Computed values

DFT (r2SCAN) run on Zr2Ni3P3 [Pnma] finished: energy of formation = -1.14 eV per atom
r2SCAN+rVV10 run on Co2Ni5 [C2/c] finished: energy of formation = 0.01 eV per atom
DFT (r2SCAN) run on CaThMn4Ge4 [Cmmm], elements: Ge and Mn finished: energy of the cheapest swap of Ge and Mn = 2.49 eV
DFT (r2SCAN) run on Y6SbS4 [C2/m] finished: net moment = 0.00 μB per atom
r2SCAN+rVV10 run on ordered SrSe0.5S0.5 [R-3m] finished: binding energy of a hydrogen-like donor = 78.9 meV, orbital radius of a hydrogen-like donor = 9.0 Å, static permittivity that screens a point charge = 10.2
DFT (r2SCAN) run on Ca2Zn6Ge3 [P-62m] finished: energy of formation = -0.37 eV per atom
DFT (r2SCAN) run on NaHg3 [P63/mmc] finished: shear modulus = 6 GPa, Young's modulus = 17 GPa
DFT (r2SCAN) run on Sr4Ca11CuO16 [I4/mmm], (301) facet finished: surface energy = 0.88 J/m²
DFT (r2SCAN) run on MnFeGa [P63/mmc] finished: volume = 13.3 Å³ per atom
r2SCAN+rVV10 run on As4Te4 [P21/c] finished: shear modulus = 10 GPa, Young's modulus = 24 GPa
DFT (r2SCAN) run on ordered Mg0.8Cd0.2Te [I-4], (210) facet finished: ionization potential = 5.98 eV
DFT (r2SCAN) run on Nb5Mo [C2/m] finished: volume = 17.5 Å³ per atom
hybrid DFT (HSE06) run on Ca2MoO4 [Pbca] finished: net moment = 0.00 μB per atom
DFT (r2SCAN) run on PbTiS2 [R-3m] finished: volume = 22.5 Å³ per atom
RPBE run on YCu2Al5 [Immm], (010) facet, slab: large finished: adsorption energy of Cl by RPBE = -1.45 eV
HSE06, as a correction to r2SCAN+rVV10 run on CoAsS [Pca21], (010) facet finished: ionisation energy by HSE06 = 6.01 eV, electron affinity by HSE06 = 4.25 eV